Calculated properties

crystal & space group & functional & calculated VBM–CBM gap [eV] \\
\hline
Zr3S3Se2Te & Cm, No. 8 & HSE06+D3 & 0.53 \\